DFT results

Compound; Functional; Remark; Result
cubic La2Hf2O7(110) with a rhombohedral LiTaO3(11-20) overlayer; r²SCAN+rVV10; -; "separation work 1.61 J/m^2; shortest interatomic distance across the interface 1.94 angstrom; interfacial dipole 0.93 eV"
two-layer TiTeSe; r²SCAN+rVV10; this method failed a lab check: work of separation; interfacial work of separation 0.33 J/m^2
Hf5Sn3 on α-Ga2O3(0001); r²SCAN with HSE06 band edges; this method failed its lab check; "ΦBn 0.32 eV; ΦBp 4.31 eV"
trigonal BaMg2As2(0001) with a cubic LaPb3(111) overlayer; r²SCAN+rVV10; this method failed a lab check: work of separation; separation work 0.73 J/m^2
monoclinic NbSb2(20-1) with a cubic Nb3Pt(100) overlayer; r²SCAN+rVV10; -; "separation work 2.87 J/m^2; shortest interatomic distance across the interface 2.70 angstrom; contact potential difference Φ(film) − Φ(substrate) -0.39 eV"
BiBrTe/BiOBr bilayer; r²SCAN+rVV10 with HSE06 band edges; this method failed a lab check: barrier for holes; VBO (bottom layer relative to the top layer) -2.022 eV
cubic TiC(100) contact on monoclinic LaVO4(011); r²SCAN+rVV10 with HSE06 band edges; this method failed a lab check: a barrier's change between two metals on one substrate; "ΦBn 1.28 eV; ΦBp 3.84 eV"
crystalline Ta3MoC4 on top of amorphous ZrO2, with 4.5 O/nm² at the interface; r²SCAN; "a learned potential made the glass; this method failed its lab check"; effective metal work function 5.293 eV
R3m MoS2(0001) on Pnma LaFeO3(110); r²SCAN+rVV10; -; "separation work 0.39 J/m^2; shortest interatomic distance across the interface 3.05 angstrom; interfacial dipole 0.17 eV"
P21/c La2SiO5(100) on R-3m Sr2NBr(0001); r²SCAN+rVV10 with HSE06 band edges; -; "VBO (film relative to the substrate) -0.33 eV; CBO (film relative to the substrate) 3.04 eV"
R3m InGaZnO4(11-20) on Fm-3m BaF2(111); r²SCAN+rVV10 with HSE06 band edges; -; "VBO (film relative to the substrate) 2.96 eV; CBO (film relative to the substrate) -2.89 eV"
TiGe2 on AlN(0001); r²SCAN; -; interface energy E_int 1.20 J/m^2